Simulation summary

r2SCAN+rVV10 predicts that a surface W atom (bonded to O and 10 W, and to Cl of the adsorbate; 1.2 Å below the adsorbate-free surface's top heavy atom; one of 3 alike) beside reacted HfCl4 (split into Cl3Hf (on O and W) and Cl (on W)) on 0.5 ML O(3-fold hollow)/W(110)-(2×1) (at a coverage of 0.88/nm²) (remark: other products may be lower) has a W-O bond distance of 2.07 angstrom, a minimum bond distance r_min(W–W) of 2.63 angstrom, a maximum W–W bond length of 3.24 angstrom and a tungsten–chlorine bond distance to the adsorbate of 2.68 angstrom.